DFT results

Crystal; Space group; Case; Method; Remark; Classical capture barrier from the configuration-coordinate curves (electron capture at charge -2) [eV]
HfO2; Pca21; vacancy of Hf, net spin 0 μB at charge -2 and 1 μB at charge -3, in a metastable form at charge -2; DD-r²SCAN; "a lower electronic state was found; one charge is never the lowest (negative U); one vibration describes it poorly; from an extrapolated curve; such barriers missed their lab check, and real ones can be far lower"; 0.00